formula & functional & interfacial work of separation [J m⁻²] & minimum interfacial distance [Å] & interface dipole barrier [eV] \\
\hline
Fm-3m HfO2(111) on P-3m1 MgI2(0001) & r2SCAN+rVV10 & 0.253 & 3.31 & 0.0721 \\